Relaxed structures from a DFT study of Mg on Ga's site next to P on N's site in GaN (P63mc)

They can include metastable forms, forms that only their symmetry keeps from distorting, and reference structures, such as a clean host or a free molecule. Many lattices were held, and may come from another functional. Learned potentials proposed many of the starting structures, and made any amorphous part.

A supercell with the defect (77 Ga, 1 Mg, 77 N and 1 P atoms, net moment 1 μB), relaxed in HSE06:
156
Lattice="11.1438 -2.7574 5.1846 -1.592 -8.2721 10.3692 6.3679 -5.5148 -10.3692" pbc="T T T"
N 8.006 -6.512 -8.42
Ga 6.361 -7.346 -7.783
N 9.547 -7.362 -5.826
N 12.703 -7.357 -5.828
N 6.362 -7.343 -5.831
N 4.741 -4.614 -5.801
Ga 6.377 -9.183 -5.2
Ga 4.765 -6.455 -5.172
Ga 7.959 -6.453 -5.174
Ga 11.13 -6.436 -5.187
N 6.393 -9.171 -3.255
N 6.364 -3.68 -3.266
N 15.864 -9.267 -3.236
N 9.548 -9.192 -3.23
N 12.717 -9.199 -3.232
N 4.772 -6.44 -3.227
N 7.952 -6.43 -3.23
N 11.101 -6.43 -3.235
N 14.227 -6.435 -3.235
N 3.181 -3.681 -3.228
Ga 14.284 -10.162 -2.594
Ga 7.96 -10.11 -2.589
Ga 11.132 -10.118 -2.591
Ga 4.785 -10.029 -2.628
Ga 9.531 -7.355 -2.587
Ga 12.664 -7.36 -2.591
Ga 6.369 -7.343 -2.586
Ga 4.779 -4.598 -2.604
Ga 7.956 -4.589 -2.608
Ga 15.683 -7.483 -2.548
N 6.5 -12.941 -0.7
N 4.78 -9.958 -0.698
N 4.787 -4.597 -0.651
N 7.964 -4.585 -0.656
Mg 4.78 -11.946 -0.589
N 7.96 -10.112 -0.635
N 11.141 -10.11 -0.638
N 14.315 -10.114 -0.642
N 9.55 -7.353 -0.636
N 12.722 -7.354 -0.638
N 3.167 -7.318 -0.638
N 6.385 -7.324 -0.64
N 11.145 -4.6 -0.648
N 3.205 -1.865 -0.642
Ga 7.984 -11.962 -0.008
Ga 11.161 -11.947 0.001
Ga 14.322 -11.949 -0.01
Ga 3.189 -9.164 -0.009
Ga 6.371 -9.167 -0.007
Ga 9.549 -9.192 0.003
Ga 12.728 -9.19 0.003
Ga 4.779 -6.431 -0.009
Ga 7.967 -6.417 -0.005
Ga 11.135 -6.433 0.005
Ga 14.304 -6.428 0.013
Ga 3.194 -3.69 -0.009
Ga 6.372 -3.677 -0.008
Ga 1.615 -0.929 -0.011
N 9.561 -14.711 1.949
P 4.774 -11.949 1.901
N 14.32 -11.928 1.934
N 4.782 -6.428 1.949
N 7.984 -6.409 1.947
N 3.199 -3.707 1.944
N 6.376 -3.676 1.947
N 9.557 -3.691 1.928
N 8.057 -11.95 1.953
N 11.184 -11.94 1.954
N 9.558 -9.187 1.956
N 12.732 -9.181 1.953
N 3.139 -9.108 1.951
N 6.416 -9.113 1.953
N 1.564 -6.406 1.954
N 11.144 -6.43 1.955
Ga 6.601 -12.998 2.637
Ga 9.622 -12.873 2.596
Ga 12.757 -12.867 2.597
Ga 7.967 -10.108 2.592
Ga 11.148 -10.105 2.594
Ga 14.317 -10.097 2.598
Ga 4.776 -9.843 2.638
Ga 3.157 -7.29 2.588
Ga 6.399 -7.298 2.593
Ga 9.557 -7.35 2.592
Ga 12.731 -7.348 2.597
Ga 1.584 -4.577 2.584
Ga 4.789 -4.599 2.59
Ga 7.968 -4.587 2.594
Ga 11.146 -4.593 2.592
Ga 3.22 -1.89 2.59
Ga 6.368 -1.842 2.591
N 14.201 -15.694 4.484
N 1.596 -10.113 4.54
N 7.96 -10.109 4.548
N 11.141 -10.109 4.548
N 6.367 -7.352 4.547
N 9.552 -7.353 4.547
N 3.182 -7.342 4.541
N 12.729 -7.341 4.547
N 1.594 -4.586 4.535
N 4.773 -4.599 4.543
N 7.942 -4.619 4.544
N 11.142 -4.587 4.547
N 6.401 -12.882 4.57
N 9.564 -12.867 4.551
N 12.743 -12.867 4.552
N 4.774 -10.075 4.57
Ga 4.773 -11.95 5.14
Ga 12.715 -14.718 5.174
Ga 7.983 -11.938 5.2
Ga 11.155 -11.946 5.19
Ga 3.166 -9.175 5.196
Ga 6.383 -9.182 5.2
Ga 9.554 -9.188 5.185
Ga 12.723 -9.175 5.185
Ga 1.597 -6.42 5.173
Ga 4.777 -6.432 5.183
Ga 7.958 -6.442 5.187
Ga 11.139 -6.423 5.185
Ga 3.187 -3.681 5.187
Ga 6.364 -3.678 5.18
Ga 9.53 -3.681 5.174
N 7.962 -11.939 7.146
N 11.139 -11.942 7.144
N 3.179 -9.19 7.141
N 6.367 -9.202 7.146
N 9.548 -9.191 7.14
N 7.948 -6.47 7.139
N 1.618 -6.423 7.116
N 4.778 -6.437 7.134
N 11.133 -6.428 7.14
Ga 0.07 -7.391 7.739
Ga 9.549 -12.868 7.773
Ga 12.734 -12.865 7.772
Ga 1.596 -10.12 7.782
Ga 4.771 -10.12 7.763
Ga 7.965 -10.105 7.79
Ga 11.135 -10.105 7.784
Ga 3.195 -7.352 7.782
Ga 6.357 -7.368 7.776
Ga 9.552 -7.359 7.783
N 4.78 -10.117 9.715
N 7.97 -10.102 9.746
N 11.141 -10.105 9.745
N 3.222 -7.356 9.729
N 6.374 -7.355 9.722
N 9.556 -7.355 9.744
Ga 7.963 -11.952 10.351
Ga 11.143 -11.956 10.353
Ga 3.19 -9.194 10.36
Ga 6.36 -9.189 10.353
Ga 9.556 -9.187 10.407
N 11.151 -11.974 12.298
N 6.35 -9.18 12.299
N 9.558 -9.186 12.4
Ga 7.901 -10.142 12.922
